DFT results

crystal, space group, case, functional, remark, result, experiment
Co₄GeSi₃, R3, at 3 gigapascals, DFT (r2SCAN), -, atomic volume 10.7 Å³ per atom, -
hafnium(IV) carbide, Fm3̄m, at the lattice parameters of TaC, DFT-PBEsol, -, ν_VRH 0.243; polycrystalline P-wave velocity 7.067 km s⁻¹; isotropic aggregate VS 4.120 km s⁻¹; θD from the mean sound velocity 612.1 K, "unstrained HfC (Fm-3m): Debye temperature = 553 K (from elastic constants, per gram-atom of alloy); unstrained HfC (NaCl type, Fm-3m): Poisson's ratio = 0.166 (298 K, sample density 11.94 g/cm3, not fully dense)"
Zr₂HfN₃, P6̄m2, -0.5% equibiaxial strain in (0001), PET-OMAD-S (machine-learned potential), -, atomic volume 11.5 Å³ per atom, -
AlCu₂ScO₄, P3̄m1, -, DFT (r2SCAN), without LO-TO splitting, highest phonon wavenumber at q = 0 (without LO–TO splitting) 771 cm-1, -